Simulation summary

When Cu2CdSiSe4 (space group I-42m, no. 121) is calculated with r²SCAN, the mass density is 5.41 g/cm^3, the energy above the lowest-energy combination of other phases is -2 meV/atom and the energy of cohesion is 3.43 eV per atom.
When lead carbodiimide (space group Pnma, no. 62) is calculated with r2SCAN+rVV10, the mass density is 6.60 g/cm^3, the energy above the lowest-energy combination of other phases is 54 meV/atom and the energy of cohesion is 5.06 eV per atom. As measured, it has a density of 6.8 g/cm³.